crystal, symmetry, system, functional, result
Mo, Im-3m, "ordered alloy with V on 1 of 16 Mo sites, neutral Mo15V cell of symmetry Pm-3m, in tension along [100], other stresses relaxed", r²SCAN, volumetric strain at a tensile strain of 15% 5.6 %; volumetric strain at a tensile strain of 17.5% 5.9 %
indium monoarsenide, "F-43m, No. 216", "strained along the (100) plane normal, no lateral cell relaxation", r²SCAN, volumetric strain at a tensile strain of 36% 36.0 %; volumetric strain at a tensile strain of 39% 39.0 %; volumetric strain at a tensile strain of 42% 42.0 %; volumetric strain at a tensile strain of 45% 45.0 %
boron monoarsenide, "F-43m, No. 216", "strained along the (111) plane normal, no lateral cell relaxation", r²SCAN, volumetric strain at a tensile strain of 1.2% 1.2 %; volumetric strain at a tensile strain of 3% 3.0 %; volumetric strain at a tensile strain of 6% 6.0 %; volumetric strain at a tensile strain of 9% 9.0 %; volumetric strain at a tensile strain of 12% 12.0 %; volumetric strain at a tensile strain of 15% 15.0 %
ZnTe, F-43m, "in shear on (111) along [11-2], other stresses relaxed", r²SCAN, ΔV/V_0 at shear strain γ = 42% -4.6 %; ΔV/V_0 at shear strain γ = 45.5% -5.3 %; ΔV/V_0 at shear strain γ = 49% -6.1 %; ΔV/V_0 at shear strain γ = 52.5% -7.0 %; ΔV/V_0 at shear strain γ = 56% -7.9 %; ΔV/V_0 at shear strain γ = 57.8% -8.2 %